DFT results

OH-terminated amorphous HfO2 (6.7 OH nm⁻²), H2 adsorbed on a full inhibitor layer of acetic acid (bound by AcOH + OH* → C2H3O2* + H2O; 6.7 per nm²), 1.19 nm² cell, gas at 10 Pa by transition-state theory on optB88-vdW//r2SCAN+rVV10 (remark: r2SCAN+rVV10 missed its lab check on layers' densities and losses; one patch of a glass that a learned potential made) -> log10 of the equilibrium fractional coverage by the intact molecule at 250 °C, ignoring reactions -6.9
amorphous Si3N4 with 4.3 NH2 and 4.3 NH per nm², MoO2Br2 adsorbed on a full inhibitor layer of acetylacetone (enol) (bound by Hacac + NH2* → C5H7O2* + NH3; 3.4 per nm²), 1.16 nm² cell, gas at 10 Pa by transition-state theory on HSE06-D3(BJ)//r2SCAN+rVV10 (remark: not checked against measurements; one patch of a glass that a learned potential made; the slab has a lower form; with estimated vibrations) -> log10 of the equilibrium fractional coverage by the intact molecule at 400 °C, ignoring reactions -5.8
clean Mo(110), 3-hexyne adsorbed, 1.12 nm² cell, gas at 10 Pa by transition-state theory on rev-vdW-DF2//r2SCAN+rVV10 (remark: this method missed its lab check on desorption) -> log10 of the equilibrium fractional coverage by the intact molecule at 250 °C, ignoring reactions 0.0
OH-terminated amorphous SiO2 (4.1 OH nm⁻²), MoO2Cl2 adsorbed on a full inhibitor layer of 1,2,4-triazole (bound by triazole + OH* → C2H2N3* + H2O; 3.4 per nm²), 1.45 nm² cell, gas at 10 Pa by transition-state theory on ωB97M-V//r2SCAN+rVV10 (remark: not checked against measurements; one patch of a glass that a learned potential made; the slab has a lower form; with estimated vibrations) -> log10 of the equilibrium fractional coverage by the intact molecule at 400 °C, ignoring reactions -6.3
clean Ru(0001), MoCl5 adsorbed on a full inhibitor layer of 3-hexyne (bound by hexyne → C6H9* + ½ H2; 3.2 per nm²), 1.57 nm² cell, gas at 10 Pa by transition-state theory on rev-vdW-DF2//r2SCAN+rVV10 (remark: not checked against measurements; each molecule is taken to wait as the bound ion; the adsorbed precursor is ionized, so this holds only at about one per cell; with estimated vibrations) -> log10 of the equilibrium fractional coverage by the intact molecule at 400 °C, ignoring reactions -4.2
amorphous Al2O3 with 7.2 OH per nm², H2 adsorbed on a full inhibitor layer of benzenethiol (bound by PhSH + OH* → C6H5S* + H2O; 2.7 per nm²), 1.11 nm² cell, gas at 10 Pa by transition-state theory on ωB97M-V//r2SCAN+rVV10 (remark: r2SCAN+rVV10 missed its lab check on layers' densities and losses; includes a surface proton's move; one patch of a glass that a learned potential made; the reference surface relaxed to a lower form; the slab has a lower form) -> log10 of the equilibrium fractional coverage by the intact molecule at 250 °C, ignoring reactions -8.6
clean W(110), MoOF4 adsorbed on a full inhibitor layer of bis(dimethylamino)dimethylsilane (bound by SiMe2(NMe2)2 → SiC4H12N* + C2H6N*; 1.3 per nm²), 1.48 nm² cell, gas at 10 Pa by transition-state theory on optB88-vdW//r2SCAN+rVV10 (remark: not checked against measurements; with estimated vibrations) -> log10 of the equilibrium fractional coverage by the intact molecule at 400 °C, ignoring reactions -3.4
clean TiN(100) surface, TiCl4 adsorbed on a full inhibitor layer of butanethiol (bound by BuSH → C4H9S* + ½ H2; 5.6 per nm²), 1.78 nm² cell, gas at 10 Pa by transition-state theory on r2SCAN+rVV10 (remark: not checked against measurements; the reference layer relaxed to a lower form; with estimated vibrations) -> log10 of the equilibrium fractional coverage by the intact molecule at 250 °C, ignoring reactions -9.3
hydroxylated m-ZrO2(-111) slab carrying 4.5 bridging OH per nm², dimethylbis(methylcyclopentadienyl)hafnium adsorbed, 1.33 nm² cell, gas at 10 Pa by transition-state theory on ωB97M-V//r2SCAN+rVV10 (remark: not checked against measurements) -> log10 of the equilibrium fractional coverage by the intact molecule at 250 °C, ignoring reactions -2.9